Formula, Case, Theory, Remark, Result
COOH adsorbed on Ru(10-15), -, rev-vdW-DF2, -, shortest bond from adsorbate O to surface Ru 2.09 Å; shortest bond from adsorbate C to surface Ru 2.03 Å; longest O-C bond length within the adsorbate 1.34 Å; O-H bond length within the adsorbate 0.98 Å
O2 on clean RuAl(110), "coverage 1.00 per nm², intact", vdW-DF2, "at best metastable, as a reacted form is lower in r2SCAN+rVV10", shortest bond from adsorbate O to surface Ru 1.97 Å
SiMe3(OEt) adsorbed on bare RuO2(110), "coverage 0.85 per nm², intact", rev-vdW-DF2, -, shortest bond from adsorbate O to surface Ru 2.23 Å